Simulation summary

- Si (silicon), vanadium interstitial, charge 0, spin 5/2, about Td symmetry, nucleus: Si with 4 Si at 2.35 to 2.36 Å, 5.95 Å from the atom with the most spin, mean of 12 alike: r2SCAN on HSE06 geometries (remark: the ground state is unsure) integrated spin magnetization in the atom's Voronoi volume 0.015 electrons